Within DFT (r2SCAN), an O atom (bonded to 2 In and 2 Zn; 2.70 Å from the defect) at an O vacancy holding one H (charge -1; as H on metal; the missing O was bonded to 2 In and 1 Ga; nearest metals In at 1.6 Å, In at 2.0 Å, In at 2.9 Å, In at 3.5 Å and Ga at 3.5 Å) in low-density a-InGaZnO4 (ρ = 5.24 g/cm³) (remark: not checked against measurements; a learned potential made the glass; metals trap two of the electrons, and in HSE06 such forms are almost never as stable as charge +1; without the cell's charged background, about 0.2 eV higher per unit of positive charge; with the core hole its sign may differ) is found to have an initial-state oxygen 1s core-electron binding energy minus its mean value in the film without defects of -0.11 eV and a change in the atom's initial-state O 1s binding energy on introducing the defect of 0.13 eV.